[PBEsol] diffusion of the W vacancy along the (112)[1-10] symmetric tilt grain boundary in C11b WSi2 (remark: not checked against measurements; may depend on the cell's width): migration barrier (along [11-1]) = 3.65 eV, migration barrier in the easiest direction minus the bulk's = -2.38 eV, migration barrier in the easiest direction minus the bulk's, plus the segregation energy = -3.26 eV